Crystal; Case; Functional; Remark; Activation energy E_a [eV]; Reverse barrier [eV]
otherwise clean silicon (001)-(2×1) surface; "reaction SiH2CH3* → SiH2* + CH3* (decomposition of an adsorbed fragment; the group's CH3 moves to a surface Si atom that is bonded to its site, and its Si atom bonds to a surface Si atom that is bonded to its site) at neighbouring atoms of two dimers in one row (Si-SiH2CH3 and Si-H), 2.36 nm² supercell"; r2SCAN+rVV10; "this method missed its lab check on barriers; a bare dimer is flat rather than buckled in some state"; 1.14; 1.31